alpha-Al2O3 (R-3c, #167), substitutional Ru on the Al site (Ru_Al), -1 charge state, 1 × 10²⁰ defects per cm³, excluding phonon scattering by free carriers by PBEsol (partly with r2SCAN force constants) + T-matrix and Boltzmann transport (remark: the same calculation in r2SCAN missed its lab check on dopants that give free carriers; the defect's scattering is probably a little low) => average phonon-defect relaxation rate 1/τ at 2 THz, force-constant change only 0.56 ns⁻¹, average phonon-defect relaxation rate 1/τ at 3 THz, force-constant change only 3.1 ns⁻¹, average phonon-defect relaxation rate 1/τ at 4 THz, force-constant change only 11 ns⁻¹, average phonon-defect relaxation rate 1/τ at 6 THz, force-constant change only 63 ns⁻¹, average phonon-defect relaxation rate 1/τ at 8 THz, force-constant change only 76 ns⁻¹, average phonon-defect relaxation rate 1/τ at 12 THz, force-constant change only 130 ns⁻¹
Ir substituting for Al at the metastable form of the coincidence interface of IrAl(110) with O-terminated α-quartz SiO2(0001), antisite defect on an Al site 1.6 Å off the interface plane, 1 antisite per 1.27 nm², 10:6 surface-cell ratio, 0° in-plane rotation, SiO2 under 1.4% and -0.6% strain by DFT (r2SCAN) (remark: not checked against measurements; an idealized interface, with no sites tried inside the SiO2; the partner has distorted; the clean interface may be only metastable; the host has moments that may be an artifact) => solute segregation energy, referenced to a substitutional site in bulk IrAl (negative values favour segregation) -0.53 eV
α-quartz SiO2 (P3221), Nb on Si's site, net spin 0 μB at charge +1 and 1 μB at charge 0 by DD-r2SCAN (remark: the carrier changes its orbital on the way; such barriers missed their lab check, and real ones can be far lower) => Marcus activation energy for electron capture by the defect in charge state +1 1.35 eV
gas-phase reaction SiF3(NMe2) → SiF2(NMe2) + F by r2SCAN-D4//PBE0-D3(BJ) => bond dissociation energy at 298 K (as an enthalpy) 658.3 kJ mol⁻¹
bare TiN(100) versus amorphous SiO2 with 4.1 OH per nm², initial uptake of WCl5 after the inhibitor acetylacetone (enol) (100 Pa; a full layer wherever it stays), precursor partial pressure 10 Pa by transition-state theory on optB88-vdW//r2SCAN+rVV10 (no better than guessing on published processes) (remark: r2SCAN+rVV10 missed its lab check on sticking probabilities; first steps on ideal surfaces, not a film's selectivity; one patch of a glass that a learned potential made; the limits are for a further step that takes 1 s or no time; the slab has a lower form; this approach missed its lab check on selectivity) => lower end of the estimated range of log10 of the TiN(100) versus SiO2 uptake-rate ratio at 250 °C -12.8, lower end of the estimated range of log10 of the TiN(100) versus SiO2 uptake-rate ratio at 400 °C -11.3, lower end of the estimated range of log10 of the TiN(100) versus SiO2 uptake-rate ratio at 550 °C -11.1, upper bound on log10(r_TiN(100)/r_SiO2) at 250 °C 0.1, upper bound on log10(r_TiN(100)/r_SiO2) at 400 °C -7.3, upper bound on log10(r_TiN(100)/r_SiO2) at 550 °C -6.5
gas-phase dissociation ZnEt(NMe2) → Zn(NMe2) + C2H5 by PBE0-D3(BJ)//ωB97X-D3(BJ) (remark: not checked against measurements) => dissociation energy at 0 K 2.85 eV
an adlayer of SiH on Ni(111), 0.85 nm² cell by rev-vdW-DF2 (remark: not checked against measurements; at best metastable in rev-vdW-DF2) => mean energy of formation per adsorbate from SiH4(g) and H2(g) at 15.3 per nm² -0.71 eV
EI fragmentation RhI(CO)2 + e⁻ → [CO]⁺ + RhI(CO) + 2e⁻ (gas phase) by PBE0-D3(BJ)//ωB97X-D3(BJ) (remark: not checked against measurements; a ground state's spin is unsure) => minimum energy thermochemically required for the reaction at 0 K 15.98 eV
initially clean a-InGaZnO4 after O → 2 Br exchange at 6.0 O sites per nm², 1.16 nm² surface cell by HSE06//r2SCAN+rVV10 (remark: a rebuilt layer, which a real surface needn't reach; one patch of a glass that a learned potential made) => modification-induced vacuum level shift, measured against the potential deep inside the slab 0.66 eV
TeCl⁻ formation by electron attachment to gas-phase TeCl2 with loss of a neutral chlorine atom by B2GP-PLYP-D3(BJ)//ωB97X-D3(BJ) (remark: not checked against measurements) => minimum energy thermochemically required for the reaction at 0 K 0.20 eV
hafnon (HfSiO4), interstitial F atom (F_i) by DFT (r2SCAN) (remark: a lower state may be missing) => number of singly occupied orbitals in the +1 charge state 0.0, number of singly occupied orbitals in the 0 charge state 1, number of singly occupied orbitals in the -1 charge state 0.0
wurtzite-type GaN with gadolinium substituted on 50% of the cation sites, unstressed single-domain crystal, disorder represented by a single Ga24Gd24N48 quasirandom cell by hybrid DFT (HSE06) (remark: not checked against measurements) => piezoelectric coefficient e33 2.20 C m⁻², piezoelectric coefficient e31 -0.61 C m⁻², piezoelectric coefficient e15 -0.17 C m⁻², clamped-film piezoelectric coefficient e31,f -2.02 C m⁻²
bcc tungsten (110) junction containing 7 sulfur atoms per square nanometre at the interface, stack given from the bottom upwards, close-packed rows aligned by DFT (r2SCAN) (remark: an idealized interface) => mean Bader charge of the interlayer's S atoms -0.97 e, shortest S–W interatomic distance 2.37 angstrom
gas-phase reaction CH2CHCHCHCCH → CH2CHCCCCH + H2 by RPBE//PBE0-D3(BJ) (remark: not checked against measurements) => reaction enthalpy ΔrH at T = 298 K 145.3 kJ mol⁻¹
restructured clean β-Ga2O3(010) after O-to-Cl exchange of 5.1 O nm⁻² at 2 Cl per O removed, 1.37 nm² surface cell by r2SCAN+rVV10 (remark: a rebuilt layer, which a real surface needn't reach) => mean Bader charge before modification of surface Ga bonded to 1 Cl of the added atoms 1.96 e, mean atoms-in-molecules (AIM) Bader charge after the modification for surface Ga having 1 added Cl in its coordination shell 1.93 e, average backbond length to O before the modification for surface Ga bound to 1 of the added Cl (intact backbonds only) 1.939 angstrom, dbb(Ga–O), mean over intact back bonds, after modification, surface Ga bonded to 1 added Cl 1.898 angstrom
gas-phase reaction W(CH3)6 → W(CH2)(CH3)4 + CH4 by r2SCAN-D4//PBE0-D3(BJ) (remark: the same calculation in ωB97M-V missed its lab check on main-group barriers) => activation enthalpy of an individual reaction step at 298 K 132.4 kJ mol⁻¹
ionization of [Fe(H2O)6]²⁺ in water to H⁺ and the conjugate base [Fe(OH)(H2O)5]⁺ by ωB97M-V/SMD//B3LYP-D4 with no outer waters and a literature proton hydration energy (remark: this method missed its lab check; the method's mean absolute error on like measurements is 4.1 log units) => acid ionization constant (pK_a) at 25 °C 6.5, ΔG° of reaction at 25 °C 36.9 kJ mol⁻¹
Ru(C2H5)Cp(CO)2 adsorbed on Ru(10-15) by detailed balance with unit sticking on RPBE//rev-vdW-DF2 (remark: the same calculation in rev-vdW-DF2 missed its lab check on binding energies) => log10(k_des/s⁻¹) at 200 °C 11.6, log10(k_des/s⁻¹) at 300 °C 13.0, log10(k_des/s⁻¹) at 400 °C 14.0
the gas-phase reaction Ge(NEtMe)2 → Ge(NHMe)(NEtMe) + C2H4 by ωB97M-V//PBE0-D3(BJ) (remark: not checked against measurements) => single-step barrier height in enthalpy at 298 K 283.5 kJ mol⁻¹, one-step activation free energy at 298 K and 1 bar 282 kJ mol⁻¹, one-step activation free energy at 500 K and 1 bar 281 kJ mol⁻¹, one-step activation free energy at 700 K and 1 bar 280 kJ mol⁻¹
YRhSi (Pnma), r2SCAN structure, axes b < a < c by PBEsol + Boltzmann transport with a constant mean free path (remark: not checked against measurements) => three-axis-averaged transverse orbital Δρ/ρ(0) at Bℓ = 100 T nm (ℓ the mean free path) 0.63 %, three-axis-averaged transverse orbital Δρ/ρ(0) at Bℓ = 1000 T nm (ℓ the mean free path) 22 %, orbital Δρ/ρ (B ∥ I, three-axis average, Bℓ = 100 T nm) 0.34 %, orbital Δρ/ρ (B ∥ I, three-axis average, Bℓ = 1000 T nm) 11 %
aqueous half-reaction [SnF(H2O)5]³⁺ + 2 e⁻ ⇌ [SnF(H2O)3]⁺ + 2 H2O by ωB97M-V/SMD//B3LYP-D4 with 12 explicit outer waters (remark: the method's mean absolute error on like measurements is 0.19 V) => E° vs SHE 0.29 V
bcc Nb Σ57 (774)[1-10] symmetric tilt grain boundary by RPBE (remark: not checked against measurements; the work of separation may be too high) => work of separation of the interface 3.17 J/m2
amorphous In-Ga oxide (In:Ga = 3:1), O atom (neighbours In at 2.12 Å (which has 5 O), In at 2.13 Å (5 O), In at 2.21 Å (5 O), In at 2.44 Å (6 O); 1.59 Å from the defect) at an O vacancy (charge +2; the missing O was bonded to 3 In; nearest metals In at 2.3 Å, In at 2.4 Å, In at 2.5 Å, In at 2.8 Å and Ga at 3.7 Å) by HSE06 on r2SCAN geometries (remark: such values missed their lab check; a learned potential made the glass) => nuclear quadrupole coupling constant C_Q of ¹⁷O -2.97 MHz, EFG asymmetry parameter η 0.27
(N2)_i in a-InZnO (In:Zn = 1:2), at a site next to a void, relaxing in charge state 0 to molecular N2 with one N not bonded to any metal and the other bonded to In at 2.45 Å, Fermi level at the CBM, relative to N2 gas by hybrid DFT (HSE06) (remark: a learned potential made the glass; not checked against measurements; without dispersion; one site in one model) => formation energy in charge state 0 1.61 eV